Calculated properties

An H atom (of a hydroxyl; nearest O at 0.963 and 2.53 Å; its O has In at 2.12 Å (which has 6 O), In at 2.12 Å (6 O)) at an O vacancy holding two H (charge +2; as one H on metal and a hydroxyl; the missing O was bonded to 2 Ga and 1 Zn; nearest metals Ga at 1.8 Å, Ga at 1.9 Å, Zn at 2.5 Å, Zn at 3.9 Å and Ga at 3.9 Å) in amorphous InGaZnO4 (a-InGaZnO4) was studied in LAK on r²SCAN geometries (remark: such values missed their lab check, which had only other elements; a learned potential made the glass), where its ²H quadrupolar coupling constant (C_Q) equals 0.312 MHz and its quadrupolar asymmetry equals 0.07.